[r2SCAN+rVV10//rev-vdW-DF2] the reaction TiCpCl2* → TiCpCl* + Cl* on Al-terminated γ-TiAl(110) (remark: the same calculation in rev-vdW-DF2 missed its lab check; the energy of spin polarization is rev-vdW-DF2's; the slab's lower magnetic state isn't used): transition-state energy relative to the adsorbed reactant = 0.34 eV
[r2SCAN+rVV10//rev-vdW-DF2] the reaction SiCl2I2* → SiClI2* + Cl* on Si-terminated TaSi2(10-12) (remark: the same calculation in rev-vdW-DF2 missed its lab check): transition-state energy relative to the adsorbed reactant = 0.41 eV, TS energy vs. gas-phase reactant = -0.16 eV
[r2SCAN+rVV10//rev-vdW-DF2] the reaction RhCl(CO)2* → RhCl(CO)* + CO* on Rh(111) precovered with 6.0 NH per nm², 1.01 nm² cell (remark: the same calculation in rev-vdW-DF2 missed its lab check on clean surfaces' barriers; the layer rearranges into a higher form than its reference, and a lower one may exist; the slab's lower magnetic state isn't used): transition-state energy relative to the adsorbed reactant = 0.42 eV, TS energy vs. gas-phase reactant = -3.18 eV, change in transition-state energy from the clean surface, with both energies relative to the gas = 0.65 eV
[RPBE//rev-vdW-DF2] reaction Ta(N(CH3)2)2* → Ta(CH3NCH2)(N(CH3)2)* + H* on Al-terminated Al3Ta(110) (remark: the barrier may be too low, as DFT didn't follow the whole path): transition-state energy relative to the adsorbed reactant = 0.37 eV
[r2SCAN+rVV10//rev-vdW-DF2] Ta(HCl)(NH2)Cl* dissociation into Ta(NH2)Cl* + HCl* on the nitrogen-terminated (10-11) surface of ε-TaN (remark: the same calculation in rev-vdW-DF2 missed its lab check; a reactant or product has no intact minimum; further bonds break past the saddle): transition-state energy relative to the adsorbed reactant = 0.60 eV
[RPBE//rev-vdW-DF2] the reaction MoO(acac)* → MoO* + acac* on Mo(110), acac: acetylacetonate (remark: the barrier may be far too high, as the path may not begin at the reactant's lowest pose): transition-state energy relative to the adsorbed reactant = 1.09 eV
[optB88-vdW//rev-vdW-DF2] H atom transfer from adsorbed CH3CH2CH2 to the Si-terminated CoSi2(111) surface, leaving CH3CHCH2* (remark: the same calculation in rev-vdW-DF2 missed its lab check): transition-state energy relative to the adsorbed reactant = 1.22 eV
[RPBE//rev-vdW-DF2] the reaction TiHF* → TiH* + F* on N/Ti-terminated TiN(100): transition-state energy relative to the adsorbed reactant = 1.57 eV
[RPBE//rev-vdW-DF2] reaction Cu(acac)2* → Cu(acac)* + acac* on Al-terminated θ-CuAl2(001) precovered with 1.6 acac per nm², 1.83 nm² cell, acac: acetylacetonate (remark: the surface itself rearranges; the layer rearranges into a higher form than its reference, and a lower one may exist; it may split as it lands; the barrier may be far too high, as the path may not begin at the reactant's lowest pose; the saddle has no imaginary mode on a rigid slab): transition-state energy relative to the adsorbed reactant = 0.84 eV
[optB88-vdW//rev-vdW-DF2] Al(Me-amd)Cl2* → Al(Me-amd)Cl* + Cl* on the Al/Co-terminated CoAl(110) surface, Me-amd: N,N'-dimethylacetamidinate (remark: the same calculation in rev-vdW-DF2 missed its lab check; close to its periodic image, so may depend on the cell's size): transition-state energy relative to the adsorbed reactant = 0.23 eV, TS energy vs. gas-phase reactant = -1.78 eV
[r2SCAN+rVV10//rev-vdW-DF2] the reaction CH3N* → CH2N* + H* on Al/Ir-terminated IrAl(110) (remark: the same calculation in rev-vdW-DF2 missed its lab check): transition-state energy relative to the adsorbed reactant = 0.74 eV
[RPBE//rev-vdW-DF2] HCN* → CH* + N* on Ru(10-11): transition-state energy relative to the adsorbed reactant = 0.87 eV, TS energy vs. gas-phase reactant = -0.73 eV
[r2SCAN+rVV10//rev-vdW-DF2] *MoOI3 → *MoOI2 + *I on t-MoSi2(112) (tetragonal phase, Si-terminated) (remark: the same calculation in rev-vdW-DF2 missed its lab check; the saddle has no imaginary mode on a rigid slab; the barrier may be too low, as DFT didn't follow the whole path): transition-state energy relative to the adsorbed reactant = 0.44 eV
[rev-vdW-DF2] reaction Hf(CH3NCH2)(N(CH3)2)* → Hf(N(CH3)2)* + CH3NCH2* on Hf/N-terminated HfN(100) (remark: this method missed its lab check; the program warned about an electronic state; the saddle has no imaginary mode on a rigid slab): transition-state energy relative to the adsorbed reactant = 1.74 eV
[rev-vdW-DF2] conversion of surface-bound O2 to 2 O adatoms on the Ir(111) facet with an EtCp surface density of 1.9 per nm², slab cell with a surface area of 1.61 nm² (remark: this method missed its lab check on clean surfaces' barriers): transition-state energy relative to the adsorbed reactant = 0.10 eV, E_a,rev (from separately adsorbed products) = 2.42 eV
[RPBE//rev-vdW-DF2] O atom transfer from adsorbed HCHO to the Al-terminated RuAl(100) surface, leaving CH2*: transition-state energy relative to the adsorbed reactant = 0.97 eV, TS energy vs. gas-phase reactant = -0.45 eV
[RPBE//rev-vdW-DF2] reaction Ni(CH2CHCH2)(Cp)* → Ni(CH2CHCH)(Cp)* + H* on Ni/Si-terminated NiSi(111): transition-state energy relative to the adsorbed reactant = 1.43 eV, TS energy vs. gas-phase reactant = 0.86 eV
[optB88-vdW//rev-vdW-DF2] dissociation of adsorbed CHC into adsorbed CH and adsorbed atomic carbon on the Si-terminated (111) surface of C54 TiSi2 (remark: the same calculation in rev-vdW-DF2 missed its lab check; the surface itself rearranges): transition-state energy relative to the adsorbed reactant = 0.75 eV
[rev-vdW-DF2] H atom transfer from adsorbed CHC to the Al-terminated Al3Ti(110) surface, leaving C2* (remark: this method missed its lab check): transition-state energy relative to the adsorbed reactant = 1.13 eV
[optB88-vdW//rev-vdW-DF2] reaction AlH(iPr-amd)* → Al(iPr-amd)* + H* on Al/Ni-terminated NiAl(110), iPr-amd: N,N'-diisopropylacetamidinate (remark: the same calculation in rev-vdW-DF2 missed its lab check): transition-state energy relative to the adsorbed reactant = 0.12 eV
[RPBE//rev-vdW-DF2] the reaction SiClCH2CHCH2* → CH2CHCH2* + SiCl* on Si-terminated PtSi(011) (axes b < a < c) (remark: the barrier may be far too high, as the path may not begin at the reactant's lowest pose): transition-state energy relative to the adsorbed reactant = 0.58 eV
[RPBE//rev-vdW-DF2] reaction SiC* → C* + Si* on Si-terminated NbSi2(10-12): transition-state energy relative to the adsorbed reactant = 1.28 eV
[optB88-vdW//rev-vdW-DF2] CF3C(O)CC(CF3)O* → CF2C(O)CC(CF3)O* + F* on Cu(111) (remark: the same calculation in rev-vdW-DF2 missed its lab check): transition-state energy relative to the adsorbed reactant = 0.91 eV
[optB88-vdW//rev-vdW-DF2] dissociation step MoO(NH)Cl(ad) → MoOCl(ad) + NH(ad) on β-Mo2N(001) with mixed Mo/N termination (remark: the same calculation in rev-vdW-DF2 missed its lab check): transition-state energy relative to the adsorbed reactant = 0.82 eV